formula & space group & theory & result \\
\hline
orthorhombic Ru$_6$Ga$_5$Sb & Immm & DFT-r2SCAN & width of hyperbolic range 0.00 eV; mean interband ε2 from 800 to 2500 nm 7.2 \\
orthorhombic MgSn$_3$Cl$_8$ & C222 & r2SCAN+rVV10 & electron density of states mass 0.70 m_e; effective density of conduction states at 300 K 1.5e+19 per cm³; distance to the next conduction band 0.13 eV; hole mass 0.30 m_e; hole density of states mass 0.67 m_e; effective density of valence states at 300 K 1.4e+19 per cm³ \\
hexagonal ZrCrAs & P$\bar{6}$2m & DFT-r2SCAN & interband ε2 (3 eV) 13; interband ε2 (5 eV) 9.5 \\
Mg6GaGe2 & Immm & DFT-r2SCAN & colour CIELAB (L*) 72; colour CIELAB (a*) -1; colour CIELAB (b*) -15; colour CIELAB (C*) 15 \\
monoclinic FeIr$_2$ & Cm & DFT-r2SCAN & largest spin moment within a sphere 3.17 μB \\
tetragonal La$_{15}$YMg$_4$ & P4/mmm & DFT-r2SCAN & volume 34.8 Å³/atom \\
orthorhombic CaZn$_5$Ga$_7$ & Imm2 & DFT-r2SCAN & interband ε2 (3 eV) 11; interband ε2 (5 eV) 2.4 \\
CsCoZrSe3 & P21/m & r2SCAN+rVV10 & mean Bader charge (Cs) 0.80 e; mean Bader charge (Co) 0.46 e; mean Bader charge (Zr) 1.98 e; mean Bader charge (Se) -1.08 e \\